Calculated properties

monoclinic tungsten dioxide (P21/c, monoclinic) | r2SCAN+U | elastic constant C11 263 GPa | elastic constant C12 186 GPa | elastic constant C13 176 GPa | elastic constant C22 394 GPa | elastic constant C23 279 GPa | elastic constant C33 356 GPa
trigonal Rb3HgMn2Cl9 (P-3m1, trigonal) | r2SCAN+U+rVV10 shifted to the HSE06 gap | optical absorption edge at 1 μm⁻¹ (direct transitions only) 2.98 eV | theoretical absorption onset relative to the band gap 0.18 eV | optical absorption edge at 10 μm⁻¹ (direct transitions only) 3.84 eV | direct-transition absorption coefficient α(589 nm) 0.00 per μm | ideal solar conversion efficiency of a 0.5 micron thick PV cell without phonon-assisted absorption 4.8 %
cubic silicon diarsenide | DFT (r2SCAN) | zz component of the Si electric-field-gradient tensor in its principal axis system -0.10 ×10²¹ V/m² | electric field gradient asymmetry η at the silicon nucleus 0.00 | zz component of the As electric-field-gradient tensor in its principal axis system 11.9 ×10²¹ V/m² | electric field gradient asymmetry η at the arsenic nucleus 0.00 | magnitude of the As quadrupole coupling constant 89.5 MHz | highest NQR transition frequency for As 44.7 MHz
tetragonal Ta2CoNiIr2Zn2 (P-4m2, tetragonal) | DFT (r2SCAN) | Co-projected spin moment magnitude from a calculation with spin-orbit coupling 1.57 μ_B | Ni-projected spin moment magnitude from a calculation with spin-orbit coupling 0.00 μ_B | net μ_spin (SOC) 0.00 μB per formula unit
orthorhombic ScNiZn (Pnma, orthorhombic) | DFT (r2SCAN) | E_form -0.5 eV atom⁻¹
YNiPdGe2 (I-4m2) | DFT (r2SCAN) | elastic constant C11 187 GPa | elastic constant C12 70.7 GPa | elastic constant C13 107 GPa | elastic constant C33 196 GPa | elastic constant C44 52.0 GPa | elastic constant C66 31.3 GPa
La2SbSe (R-3m) | r2SCAN+rVV10 | elastic constant C11 111 GPa | elastic constant C12 34.6 GPa | elastic constant C13 50.9 GPa | elastic constant C33 91.0 GPa | elastic constant C44 55.5 GPa | elastic constant C14 22.7 GPa
HfNi5P (P4/mmm) | DFT (r2SCAN) | average net Bader charge per Hf atom 1.62 e | average net Bader charge per Ni atom -0.24 e | average net Bader charge per P atom -0.39 e
hexagonal CaPt4Ga6 (P-6m2, hexagonal) | DFT (r2SCAN) | theoretical bandgap 0.0 eV
hexagonal ScRuGe (P-62m, hexagonal) | DFT (r2SCAN) | elastic constant C11 291 GPa | elastic constant C12 107 GPa | elastic constant C13 114 GPa | elastic constant C33 201 GPa | elastic constant C44 113 GPa
triclinic C3H10Cu2N14 (P-1, triclinic) | r2SCAN+rVV10 | E_form 0.2 eV atom⁻¹
K3Be2PaO6 (P-3m1) | r2SCAN shifted to the HSE06 gap | n_o(589 nm) 1.73 | c-axis refractive index at 589 nm 1.74